Nb3N2 (R-3c), neutral N vacancy, 40-atom cell, Nb-rich; PET-OMat-S (machine-learned potential); E_form -0.09 eV
Ti3Te2Se2 (Pm); DFT (PBEsol); DOS within ~0.4 eV of EF 0.609 states/eV per atom